DFT results

We ran vdW-DF-cx on ordered Ba₁.₅Sr₀.₅Pd₂Ag (C2) (remark: doubtful: it includes the strain energy of another functional's geometry) and found that its Sr₂Pd₂Ag–Ba₂Pd₂Ag mixing energy (Immm endmembers as reference) is 2.353 meV/atom.